Simulation summary

crystal & case & functional & remark & result \\
\hline
clean ($\bar{1}$11) surface of ZrO$_2$ in the monoclinic phase & band of the antisymmetric deformation of CH3 bonded to Si (mixed with the antisymmetric deformation of CH3 bonded to N; 7 modes per cell) at the reacting site after the step SiMe3(NMe2) → SiMe3* + NMe2*, 1.3 nm² cell & DFT-PBEsol & such values missed their lab check in r2SCAN+rVV10; the product may have lower forms & intensity-weighted mean harmonic frequency 1378 cm⁻¹ \\
Ru(0001) surface with a (2×2) overlayer of O in hcp hollows at 0.25 ML coverage & band of the antisymmetric deformation of CH3 bonded to three Ru (the lower in wavenumber of 2 such; one mode per cell) at the reacting site after the step AlMe3 → AlMe2* + Me*, 1.0 nm² cell & rev-vdW-DF2 & such values missed their lab check in r2SCAN+rVV10; the product may have lower forms & ω$_{harm}$ 1230 cm⁻¹ \\
clean Si$_{0.25}$Ge$_{0.75}$(001) (2 × 1) & band of the scissor of PH2 bonded to Si (one mode per cell) at the reacting site after the step PH3(g) → PH2* + H* (at the two atoms of one dimer (bare Si and bare Si)), 2.5 nm² cell & r2SCAN+rVV10 & the product may have lower forms & ω$_{harm}$ 1072 cm⁻¹; harmonic band position after H → D exchange 770 cm⁻¹ \\
hydroxylated α-Al2O3(0001), with 15.3 bridging OH per nm² & band of the bend of OH bonded to two Al (the 2nd highest in wavenumber of 4 such; one mode per cell) at the reacting site after the step O-SiMe3* + AlMe3 → O-AlMe2* + SiMe4 (earlier: SiMe3(NMe2) binds at O-H and loses NMe2 as HNMe2), 1.4 nm² cell & r2SCAN+rVV10 & such values missed their lab check in r2SCAN+rVV10; the product may have lower forms & ω$_{harm}$ 886 cm⁻¹ \\
Si(100)-(2×1), with one H on each dimer atom & band of the Hf-N stretch of N bonded to two C and Hf (mixed with the rock of CH3 bonded to N; symmetric N-C stretch of CH3 bonded to N; 2 modes per cell) at the reacting site after the step Si-H* + HfCp(NMe2)3 → Si-Hf(C5H5)(NMe2)2* + HNMe2, 1.2 nm² cell & DFT-PBEsol & the product may have lower forms & intensity-weighted mean harmonic frequency 520 cm⁻¹ \\
α-cristobalite SiO$_2$(101) with a single-silanol density of 4.9 nm⁻² & band of the O-H stretch of OH bonded to Si (one mode per cell) at the reacting site after the step Ru(chd)(CO)3 → Ru(chd)(CO)2* + CO (chd = 1,3-cyclohexadiene), 1.6 nm² cell & r2SCAN+rVV10 & such values missed their lab check in r2SCAN+rVV10; the product may have lower forms & ω$_{harm}$ 3816 cm⁻¹; Morse-corrected vibrational frequency 3629 cm⁻¹; harmonic band position after H → D exchange 2778 cm⁻¹ \\
amorphous HfO2 with 6.7 OH per nm² & band of the Hf-O stretch of OH bonded to two Hf (one mode per cell) at the reacting site after the step O-H* + MoO2Cl2 → O-MoO2Cl* + HCl, 1.2 nm² cell & rev-vdW-DF2 & such values missed their lab check in r2SCAN+rVV10; one small patch, and a learned potential made the glass; the product may have lower forms; less sure, as it couples to atoms that were held & ω$_{harm}$ 505 cm⁻¹ \\
4H-SiC & (Al$_\text{Si}$ + C$_\text{i}$) complex, 4H polytype, charge +3, Cs symmetry, local vibrational mode: the highest of 7 found about its light atoms, an asymmetric C-C-C stretch & HSE06 at r2SCAN's lattice & further local modes may be missing & harmonic vibrational wavenumber 1740 cm⁻¹ \\
hydroxyl-covered (0001) facet of hexagonal-phase La$_2$O$_3$ (10.0 OH/nm²) & band of the Hf-O stretch of OH bonded to Hf and La (one mode per cell) at the reacting site after the step O-HfCl3* + H2O → O-HfCl2(OH)* + HCl (earlier: HfCl4 binds at O-H and loses Cl as HCl), 1.2 nm² cell & rev-vdW-DF2 & such values missed their lab check in r2SCAN+rVV10; one of several forms of this termination; the product may have lower forms; less sure, as it couples to atoms that were held & ω$_{harm}$ 498 cm⁻¹ \\
amorphous InGaZnO$_4$ with a surface OH density of 6.9 nm⁻² & band of the Si-O stretch of OH bonded to Ga and Si (one mode per cell) at the reacting site after the step O-SiH2(NHtBu)* + H2O → O-SiH2(OH)* + tBuNH2 (earlier: SiH2(NHtBu)2 binds at O-H and loses NHtBu as tBuNH2), 1.2 nm² cell & r2SCAN+rVV10 & such values missed their lab check in r2SCAN+rVV10; one small patch, and a learned potential made the glass; the product may have lower forms & ω$_{harm}$ 822 cm⁻¹; harmonic band position after H → D exchange 824 cm⁻¹ \\
wurtzite GaN & (P$_\text{N}$ + Va$_\text{N}$) complex, charge -1, Cs symmetry, local vibrational mode: the highest of 3, mainly a stretch of Ga-P, in a phonon gap & RPBE at r2SCAN's lattice & its lab check passed, but had no case like this & harmonic vibrational wavenumber 448 cm⁻¹ \\
zinc-blende AlAs & (C$_\text{As}$ + H$_\text{i}$) complex, charge -2, C2v symmetry, local vibrational mode: the highest of 14, an asymmetric Al-H-Al stretch & PBEsol at r2SCAN's lattice & - & harmonic wavenumber for a supercell of 64 lattice sites with single-k-point sampling 1163 cm⁻¹ \\
CuAu-I ordered GaInAs$_2$ & (S$_\text{As}$ + Va$_\text{As}$) complex, In and Ga in alternate (001) planes (the real alloy is mostly random), charge 0, C1 symmetry, local vibrational mode: the only one & DFT (r2SCAN) & may lie within the host's longitudinal optical band & harmonic vibrational wavenumber 276 cm⁻¹; harmonic wavenumber for a supercell of 64 lattice sites with single-k-point sampling 275 cm⁻¹; vibrational frequency in the harmonic approximation with the defect's sulfur-32 replaced by sulfur-34 271 cm⁻¹ \\
tetragonal rutile SnO$_2$ & (N$_\text{O}$ + H$_\text{i}$) complex, charge 0, Cs symmetry, local vibrational mode: the 3rd highest of 4, a bend or wag of H across its bond to N & DFT (r2SCAN) & - & harmonic vibrational wavenumber 961 cm⁻¹; harmonic LVM frequency (defect nitrogen as ¹⁵N instead of ¹⁴N) 958 cm⁻¹ \\
bixbyite In$_2$O$_3$ & (C$_\text{O}$ + Ga$_\text{In}$) complex, charge +2, C1 symmetry, local vibrational mode: the 3rd highest of 3 found about its light atoms, mainly a stretch of Ga-C & RPBE at r2SCAN's lattice & its lab check passed, but had no case like this & harmonic vibrational wavenumber 782 cm⁻¹ \\
wurtzite ZnO & (N$_\text{O}$ + Na$_\text{Zn}$) complex, charge -1, C3v symmetry, local vibrational mode: the highest of 2, 2-fold degenerate & HSE06 at r2SCAN's lattice & its lab check passed, but had no case like this & harmonic vibrational wavenumber 627 cm⁻¹ \\